Calculated properties

1. Mg3Ni2O6 (I4/mmm): BEEF-vdW density of states within about 0.4 eV of the Fermi energy 0.287 states/eV per atom, spin polarization near EF 23.83 %, largest atomic spin magnetic moment 0.589 μB
2. tetragonal MgRuAs (P4/nmm, tetragonal), neutral V_Mg center, supercell size: 24 atoms: PBEsol density of states within about 0.4 eV of the Fermi energy 0.426 states/eV per atom
3. triclinic Mn₆Al₁₁Tl (P-1, triclinic), dopants far apart: LDA (remark: not the ground state) density of states within about 0.4 eV of the Fermi energy 0.548 states/eV per atom, spin polarization near EF -34.40 %, net spin magnetization integrated over the cell 25.86 μB, largest atomic spin magnetic moment 2.537 μB
4. triclinic NbW₃Se₅Te₃ (P1, triclinic), S_Se center (site 5 of 5), 1 in every 10 substituted: rVV10 density of states within about 0.4 eV of the Fermi energy 0.455 states/eV per atom
5. orthorhombic Ti₃MoCo₂Si₃ (Amm2, orthorhombic): HSE06 density of states within about 0.4 eV of the Fermi energy 0.350 states/eV per atom
6. monoclinic Ba₅LaO₆ (C2/m, monoclinic), neutral V_O center (site 1 of 2), supercell size: 36 atoms: HSE06 density of states within about 0.4 eV of the Fermi energy 0.216 states/eV per atom
7. Y2Rh3GaGe4 (P-4m2), neutral Ga-on-Rh antisite (5-fold site), 30-atom cell: HSE06 density of states within about 0.4 eV of the Fermi energy 0.302 states/eV per atom
8. CaAg2Sn2 (Fmmm): PBEsol+D3(BJ) density of states within about 0.4 eV of the Fermi energy 0.385 states/eV per atom
9. orthorhombic LaCuAl₃ (Fmm2, orthorhombic): SG4 density of states within about 0.4 eV of the Fermi energy 0.294 states/eV per atom
10. rhombohedral Pd₂AgCuIn (R3m, rhombohedral): PBEsol density of states within about 0.4 eV of the Fermi energy 0.523 states/eV per atom
11. orthorhombic VPd₂Cu (Fmmm, orthorhombic), Cr_V center, 1 in every 8 substituted: r2SCAN density of states within about 0.4 eV of the Fermi energy 0.664 states/eV per atom, spin polarization near EF -2.62 %, net spin magnetization integrated over the cell 1.003 μB, largest atomic spin magnetic moment 3.456 μB
12. cubic Rh₆SnSb (Fm-3m, cubic), As_Sn center, 1 in every 4 substituted: r2SCAN+SOC density of states within about 0.4 eV of the Fermi energy 0.837 states/eV per atom